Simulation summary

harmonic transition-state theory on optB88-vdW//rev-vdW-DF2 gives the reaction Cu(hfac)2* → Cu(hfac)* + hfac* on Al/Cu-terminated θ-CuAl2(101) (hfac: hexafluoroacetylacetonate) (remark: the same calculation in rev-vdW-DF2 missed its lab check on barriers; the program warned about an electronic state; it probably has a faster way to split; no saddle was found on the path; further bonds break past the saddle) a base-10 logarithm of the reactive sticking coefficient at 300 °C of 0.0.

harmonic transition-state theory on RPBE//rev-vdW-DF2 gives the reaction chd* → cyclo[CH2CHCHCHCHCH]* + H* on Rh(111) precovered with 11.9 H per nm² (1.01 nm² cell, chd: 1,3-cyclohexadiene) (remark: any barrier to entering the layer is left out; may be too fast, as any rise to the separated fragments isn't counted) a decadic logarithm of the reactive sticking coefficient at 300 °C in the absence of blocking by the layer of -9.1.

harmonic transition-state theory on RPBE//rev-vdW-DF2 gives the decomposition of surface-bound CH$_3$OH to surface-bound CH$_3$O and H on Mo(321) with 3.6 coadsorbed N(CH$_3$)$_2$ per nm² (slab cell with a surface area of 1.11 nm²) (remark: any barrier to entering the layer is left out) a decadic logarithm of the reactive sticking coefficient at 300 °C in the absence of blocking by the layer of -12.0.

harmonic transition-state theory on r2SCAN+rVV10//rev-vdW-DF2 predicts that the decomposition of surface-bound HCHO to surface-bound HCO and H on Ru(0001) with 5.9 coadsorbed CH$_3$ per nm² (slab cell with a surface area of 1.02 nm²) (remark: the same calculation in rev-vdW-DF2 missed its lab check on clean surfaces' barriers; any barrier to entering the layer is left out) has a decadic logarithm of the reactive sticking coefficient at 300 °C in the absence of blocking by the layer of 0.0.

harmonic transition-state theory on RPBE//rev-vdW-DF2 predicts that the surface reaction Al(CH$_3$)$_2$Cl(a) → Al(CH$_3$)Cl(a) + CH$_3$(a) on Al-terminated Al$_3$Ta(110) with Ta preadsorbed at 17.9 atoms nm⁻² (slab cell with a surface area of 1.4 nm²) (remark: no saddle, as the path falls straight to the products; may be too fast, as any rise to the separated fragments isn't counted; further bonds break past the saddle) has a base-10 logarithm of the reactive sticking coefficient at 300 °C of 0.0.

harmonic transition-state theory on r2SCAN+rVV10//rev-vdW-DF2 gives SiH$_2$I$_2$* → SiH$_2$I* + I* on Si-terminated RhSi(011) (MnP type, b < a < c) with 10.1 F nm⁻² preadsorbed (slab cell with a surface area of 1.58 nm²) (remark: the same calculation in rev-vdW-DF2 missed its lab check on clean surfaces' barriers; the layer has a lower arrangement that the search missed; the barrier may be too high, as the path starts above the reactants' lowest state; the surface itself rearranges; counts from the reactant's rearranged layer; the top may be too high, as its layer is in a higher form than the reactant's; may include a further rebuilding of the surface) a decadic logarithm of the reactive sticking coefficient at 300 °C in the absence of blocking by the layer of -23.0.

harmonic transition-state theory on optB88-vdW//rev-vdW-DF2 predicts that Ta(CH$_3$)$_3$Cl$_2$* → Ta(CH$_3$)$_3$Cl* + Cl* on Ta-precovered, Si-terminated TaSi$_2$(10$\bar{1}$2) (17.7 Ta/nm²) (slab cell with a surface area of 1.53 nm²) (remark: the same calculation in rev-vdW-DF2 missed its lab check on clean surfaces' barriers; the layer has a lower arrangement that the search missed; the barrier may be far too high, as the path may not begin at the reactant's lowest pose; the surface itself rearranges; may be too fast, as any rise to the separated fragments isn't counted) has a base-10 logarithm of the reactive sticking coefficient at 300 °C of 0.0.

harmonic transition-state theory on RPBE//rev-vdW-DF2 gives transfer of H from adsorbed Ir(Me-amd)(CO)$_2$ to the surface, giving Ir(CH$_3$NC(CH$_3$)NCH$_2$)(CO)$_2$* and H*, on Ir(111) carrying 5.6 NH per nm² (1.61 nm² cell, Me-amd: N,N'-dimethylacetamidinate) (remark: the layer has a lower arrangement that the search missed; the layer rearranges into a higher form than its reference, and a lower one may exist; the search may have missed a lower arrangement of the layer; may be too fast, as any rise to the separated fragments isn't counted) a decadic logarithm of the reactive sticking coefficient at 300 °C in the absence of blocking by the layer of -22.9.

harmonic transition-state theory on RPBE//rev-vdW-DF2 gives the formation of Nb(CH$_3$)$_2$Cl$_2$* and CH$_3$* from Nb(CH$_3$)$_3$Cl$_2$* on the Si-terminated (10$\bar{1}$2) face of NbSi$_2$ precoated with silicon at 13.7 at./nm² (slab cell with a surface area of 1.53 nm²) (remark: the layer has a lower arrangement that the search missed; the barrier may be too high, as the path starts above the reactants' lowest state; may be too fast, as any rise to the separated fragments isn't counted) a base-10 logarithm of the reactive sticking coefficient at 300 °C of -19.0.

harmonic transition-state theory on optB88-vdW//rev-vdW-DF2 gives the elementary step *SiH$_3$N(CH$_3$)$_2$ → *SiH$_2$N(CH$_3$)$_2$ + *H on Si-terminated C54-TiSi$_2$(111) in the presence of 1.7 preadsorbed C$_6$H$_6$ per nm² (slab cell with a surface area of 1.82 nm²) (remark: the same calculation in rev-vdW-DF2 missed its lab check on clean surfaces' barriers; any barrier to entering the layer is left out; may be too fast, as any rise to the separated fragments isn't counted) a decadic logarithm of the reactive sticking coefficient at 300 °C in the absence of blocking by the layer of 0.0.

harmonic transition-state theory on optB88-vdW//rev-vdW-DF2 predicts that the reaction Ru(tmm)(CO)3* → Ru(CH2C(CH)CH2)(CO)3* + H* on Al-terminated RuAl(100) precovered with 16.1 H per nm² (1.61 nm² cell, tmm: trimethylenemethane) (remark: the same calculation in rev-vdW-DF2 missed its lab check on clean surfaces' barriers; any barrier to entering the layer is left out; may be too fast, as any rise to the separated fragments isn't counted) has a decadic logarithm of the reactive sticking coefficient at 300 °C in the absence of blocking by the layer of 0.0.

harmonic transition-state theory on r2SCAN+rVV10//rev-vdW-DF2 predicts that the reaction Sc(Me-amd)Cp2* → Sc(Me-amd)(Cp)* + (Cp)* on Al/Sc-terminated Al3Sc(111) precovered with 2.5 CH3CH(CH2)CH3 per nm² (2.03 nm² cell, Me-amd: N,N'-dimethylacetamidinate) (remark: the same calculation in rev-vdW-DF2 missed its lab check on clean surfaces' barriers; the barrier may be far too high, as the path may not begin at the reactant's lowest pose; the barrier may be far too high, as the top wasn't joined to the reactant; any barrier to entering the layer is left out; no saddle, as the path falls straight to the products; may be too fast, as any rise to the separated fragments isn't counted) has a decadic logarithm of the reactive sticking coefficient at 300 °C in the absence of blocking by the layer of -7.6.